Computed values

PBEsol predicts that an individual Co adatom on Cu(111) in the presence of 0.25 ML of coadsorbed O (remark: the same calculation in r2SCAN+rVV10 missed its lab check on metal adatoms; the adatom is metastable, as it's lower once it enters or rearranges the surface; the added element's arrangement is assumed) has an adatom adsorption energy, E_ads = E(slab+atom) − E(slab) − E(atom) of -4.950 eV.